C3Nb4 (R3m) by r2SCAN -> reflectivity at 450 nm 47 %, reflectivity at 550 nm 52 %, reflectivity at 633 nm 56 %, reflectivity at 650 nm 57 %
AlGeZr (Cmcm) by r2SCAN -> reflectivity at 450 nm 52 %, reflectivity at 550 nm 53 %, reflectivity at 633 nm 51 %, reflectivity at 650 nm 52 %
C15 Ir2Th by r2SCAN -> reflectivity at 450 nm 51 %, reflectivity at 550 nm 63 %, reflectivity at 633 nm 58 %, reflectivity at 650 nm 57 %
S2SiY3 (Immm) by r2SCAN -> reflectivity at 450 nm 30 %, reflectivity at 550 nm 31 %, reflectivity at 633 nm 31 %, reflectivity at 650 nm 30 %